DFT results

Crystal & Symmetry & System & Method & Mean distance to the nearest neighbour [Å] & Distance between the film's outermost nuclei [Å] & Shortest distance between two atoms [Å] \\
\hline
Hf2Pd & I4/mmm & (110) surface, 6.9 Å film & GGA-PBEsol & 2.766 & 4.463 & 2.746 \\